When 2H-silicon carbide (-1% uniaxial strain along [1-100]) is calculated with MEAM (force field), the elastic strain energy is 1.194 meV atom⁻¹ and the stress along the uniaxial loading direction (positive for tension) is -3.690 GPa.

When Al$_{2}$Ti (Cmmm) (+1.2% uniaxial strain along [100]) is calculated with r2SCAN+rVV10, the density of states within about 0.2 eV of the Fermi energy is 0.417 states/eV per atom.